First-principles data

With r²SCAN+U, we obtain for Fe₂O₉ScSr₃ (space group P3̄m1) an unscreened intraband plasma energy of 2.23 eV, a solar-weighted absorptance of an optically thick sample of 73 %, a fraction of daylight transmitted by a 10-nm-thick film of 68 %, a hyperbolic spectral bandwidth Δ(ħω) of 0.00 eV and a ⟨ε2^inter⟩ (800–2500 nm) of 5.2. With r2SCAN, we obtain for ZrCuZn (space group P-62m) an unscreened intraband plasma energy of 3.05 eV, a minimum principal-axis bare plasma energy ħω_p,min of 1.87 eV, a lowest-energy plasmon of 14.33 eV, a −Re(ε)/Im(ε) at a wavelength of 633 nm of 0.02, a solar-weighted absorptance of an optically thick sample of 43 % and a fraction of daylight transmitted by a 10-nm-thick film of 19 %. With r2SCAN, we obtain for ordered Sr₀.₅Ca₀.₅AuZn (space group P3̄m1) an unscreened intraband plasma energy of 5.48 eV, a minimum principal-axis bare plasma energy ħω_p,min of 3.17 eV, a lowest-energy plasmon of 4.00 eV, an above-plasmon transparency window width of 0.00 eV, a −Re(ε)/Im(ε) at a wavelength of 633 nm of 0.74 and a solar-weighted absorptance of an optically thick sample of 31 %. With r2SCAN, we obtain for HfNbSb (space group Pnma) an unscreened intraband plasma energy of 3.15 eV, a minimum principal-axis bare plasma energy ħω_p,min of 2.73 eV, a lowest-energy plasmon of 18.82 eV, a solar-weighted absorptance of an optically thick sample of 45 %, a fraction of daylight transmitted by a 10-nm-thick film of 22 % and a hyperbolic spectral bandwidth Δ(ħω) of 0.00 eV. With r2SCAN, we obtain for Al₅MgPd₂ (space group Immm) an unscreened intraband plasma energy of 5.69 eV, a minimum principal-axis bare plasma energy ħω_p,min of 4.94 eV, a lowest-energy plasmon of 15.83 eV, a −Re(ε)/Im(ε) at a wavelength of 633 nm of 0.36, a solar-weighted absorptance of an optically thick sample of 32 % and a fraction of daylight transmitted by a 10-nm-thick film of 21 %. With r2SCAN, we obtain for Sr2Rh3Sn4 (space group Fmmm) an unscreened intraband plasma energy of 3.54 eV, a minimum principal-axis bare plasma energy ħω_p,min of 2.88 eV, a lowest-energy plasmon of 12.39 eV, a −Re(ε)/Im(ε) at a wavelength of 633 nm of 0.01, a solar-weighted absorptance of an optically thick sample of 43 % and a fraction of daylight transmitted by a 10-nm-thick film of 23 %. With r2SCAN, we obtain for CoMgRhZr (space group P4mm) an unscreened intraband plasma energy of 2.50 eV, a minimum principal-axis bare plasma energy ħω_p,min of 1.69 eV, a lowest-energy plasmon of 13.15 eV, a solar-weighted absorptance of an optically thick sample of 45 %, a fraction of daylight transmitted by a 10-nm-thick film of 27 % and a hyperbolic spectral bandwidth Δ(ħω) of 0.00 eV. Calculations on Au₅Ca₂InPd₂ (space group P4/mbm) with r2SCAN yield an unscreened intraband plasma energy of 4.76 eV, a minimum principal-axis bare plasma energy ħω_p,min of 4.52 eV, a lowest-energy plasmon of 10.28 eV, a −Re(ε)/Im(ε) at a wavelength of 633 nm of 0.98, a solar-weighted absorptance of an optically thick sample of 31 % and a fraction of daylight transmitted by a 10-nm-thick film of 38 %.